Simulation summary

crystal	system	theory	intrinsic atomic orbital charge on Bi [e]	mean intrinsic atomic orbital charge per imidazole ligand [e]	mean intrinsic atomic orbital charge per water ligand [e]	intrinsic atomic orbital charge on the most positive H [e]
[Bi(C₃H₄N₂)₂(H₂O)₆]3+ (solvent: water)	dodecahedral, singlet, ligand bound by 2 ring N, protonated at ring N ×2; ligand, in any protonation state: imidazole	ωB97M-V/SMD//B3LYP-D4 with no outer waters	1.73	0.30	0.11	0.431